Simulation summary

We ran DFT-PBEsol on Ge₅SiN₈ [F4̄3m, no. 216] (+4.5% uniaxial strain along [111], other dimensions held) and found that its m_e* is 0.38 m_e.
We ran GLLB-SC on Cd₄SSe₂Te [P3m1, no. 156] and found that its m_e* is 0.10 m_e.